NbCoNiGa (F-43m) by r²SCAN → interband ε2 (0.5 eV) 42, interband ε2 (0.75 eV) 61, interband ε2 (1 eV) 51, interband ε2 (1.25 eV) 28, interband ε2 (1.5 eV) 19, interband ε2 (2 eV) 17
trigonal Ba2CaSn6 (P-3m1) by r²SCAN → interband ε2 (3 eV) 16, interband ε2 (5 eV) 4.5
tetragonal Pd5CdAs (P4/mmm) by r²SCAN → interband ε2 (0.5 eV) 25, interband ε2 (0.75 eV) 34, interband ε2 (1 eV) 40, interband ε2 (1.25 eV) 32, interband ε2 (1.5 eV) 32, interband ε2 (2 eV) 21
hexagonal Nb3Se4 (P63/m) by r²SCAN → interband ε2 (3 eV) 9.1, interband ε2 (5 eV) 11
PdBi4 (P4/nbm) by r2SCAN+rVV10 → interband ε2 (3 eV) 20, interband ε2 (5 eV) 5.1
monoclinic KNa3Zn2Ge2 (Pm) by r²SCAN → interband ε2 (3 eV) 15, interband ε2 (5 eV) 4.6
tetragonal Sr2Ag3ZnIn4 (P-4m2) by r²SCAN → interband ε2 (0.5 eV) 69, interband ε2 (0.75 eV) 37, interband ε2 (1 eV) 27, interband ε2 (1.25 eV) 21, interband ε2 (1.5 eV) 22, interband ε2 (2 eV) 13
rhombohedral Mg2Pd3Al2 (R-3m) by r²SCAN → interband ε2 (3 eV) 5.4, interband ε2 (5 eV) 5.3
MgTiCo2 (Fm-3m) by r²SCAN → interband ε2 (3 eV) 21, interband ε2 (5 eV) 5.9
orthorhombic Ga3Al13 (Amm2) by r²SCAN → interband ε2 (0.5 eV) 220, interband ε2 (0.75 eV) 68, interband ε2 (1 eV) 30, interband ε2 (1.25 eV) 24, interband ε2 (1.5 eV) 34, interband ε2 (2 eV) 27
monoclinic Mg2ScNb3N6 (C2/m) by r²SCAN → interband ε2 (0.5 eV) 19, interband ε2 (0.75 eV) 10, interband ε2 (1 eV) 17, interband ε2 (1.25 eV) 16, interband ε2 (1.5 eV) 7.2, interband ε2 (2 eV) 2.5
hexagonal Hf6NiAs2 (P-62m) by r²SCAN → interband ε2 (3 eV) 14, interband ε2 (5 eV) 12
V2Co9Pd (P4/mmm) by r²SCAN → interband ε2 (3 eV) 22, interband ε2 (5 eV) 5.9
SrCa4Al5Sn (P-6m2) by r²SCAN → interband ε2 (3 eV) 12, interband ε2 (5 eV) 4.7
monoclinic La3Ru2Ga4 (C2/m) by r²SCAN → interband ε2 (3 eV) 13, interband ε2 (5 eV) 7.2
tetragonal IrPdSn4 (P4/mmm) by r²SCAN → interband ε2 (0.5 eV) 50, interband ε2 (0.75 eV) 27, interband ε2 (1 eV) 21, interband ε2 (1.25 eV) 22, interband ε2 (1.5 eV) 21, interband ε2 (2 eV) 22